First-principles data

At the PBEsol level, LaLuAl2O6 in R32 (+1.2% biaxial strain in the (0001) plane) shows an out-of-plane strain normal to (0001) of -0.592 %.
At the PBE level, α-NaS (-1% (0001) biaxial strain) shows an out-of-plane strain normal to (0001) of 0.389 %.
According to PBEsol, ZnO (+1.5% (0001) biaxial strain) has an out-of-plane strain normal to (0001) of -1.590 %.
At the PBE level, trigonal Ga6P5As in P3m1 (+1% (0001) biaxial strain) shows an out-of-plane strain normal to (0001) of -0.341 %.
According to PBE, rhombohedral ZnSiPAs in R3m (-1% (0001) biaxial strain) has an out-of-plane strain normal to (0001) of 0.526 %.
According to PBE, hexagonal BaTiO3 in P6_3/mmc (-1% (0001) biaxial strain) has an out-of-plane strain normal to (0001) of 0.532 %.
According to r2SCAN, rhombohedral GeCSi6 in R3 (-1% (0001) biaxial strain) has an out-of-plane strain normal to (0001) of 0.789 %.
At the PBEsol level, rhombohedral Al2NP in R3m (-3% (0001) biaxial strain) shows an out-of-plane strain normal to (0001) of 1.904 %.
At the PBE level, hexagonal Ba6GeN2Te in P-6m2 (-1% (0001) biaxial strain) shows an out-of-plane strain normal to (0001) of 0.157 %.
At the rev-vdW-DF2 level, WMo3Se2Te6 in P3m1 (+1.5% biaxial strain in the (0001) plane) shows an out-of-plane strain normal to (0001) of -0.726 %.
According to PBE+D3(BJ), hexagonal WMoS2Se2 in P-6m2 (+1% (0001) biaxial strain) has an out-of-plane strain normal to (0001) of -0.350 %.
According to rev-vdW-DF2, Ge3Br2I4 in P-3m1 (+1% biaxial strain in the (0001) plane) has an out-of-plane strain normal to (0001) of -0.788 %.
According to LDA, hexagonal TaNbC2 in P-6m2 (-1.6% (0001) biaxial strain) has an out-of-plane strain normal to (0001) of 0.701 %.
According to rev-vdW-DF2, h-BN in P63/mmc (-3% biaxial strain in the (0001) plane) has an out-of-plane strain normal to (0001) of -0.568 %.
According to PBEsol, trigonal MgCdZnO3 in P3m1 (-2% (0001) biaxial strain) has an out-of-plane strain normal to (0001) of 1.518 %.
According to PBEsol, trigonal Sc2InGaO6 in P-3m1 (-2% (0001) biaxial strain) has an out-of-plane strain normal to (0001) of 1.248 %.